Simulation summary

DFT-PBEsol gives tetragonal Ru2Ni3Ag (P4/mmm) a density of 10.83 g/cm³, an average nearest-neighbor distance ⟨d_NN⟩ of 2.535 angstrom, a lattice parameter a of 2.608 angstrom, a lattice parameter c of 10.96 angstrom and a mean distance between the ruthenium site and the 12 closest atoms of 2.563 angstrom.

Stillinger-Weber (force field) predicts that tetragonal Hg5S2SeTe2 (I-4m2) has an incompressibility of 51 GPa.